Computed values

DFT-PBEsol predicts that Zr2RuGe in #11 has a Debye temperature derived from elastic moduli of 308.2 K.